DFT results

Within DFT-LDA, ordered BaTe<sub>0.75</sub>Se<sub>0.25</sub> in Im-3m (remark: doubtful: it includes the strain energy of another functional's geometry) is found to have an energy of mixing ΔE<sub>mix</sub> (reference states: BaTe and BaSe, both in space group Pm-3m) of 14.90 meV per atom.
Within RPA@r2SCAN, Ba4TeSe3 in Im-3m (remark: doubtful: the cell and its end members may not have kept one structure) is found to have an energy of mixing ΔE<sub>mix</sub> (reference states: BaTe and BaSe, both in space group Pm-3m) of 26.01 meV per atom.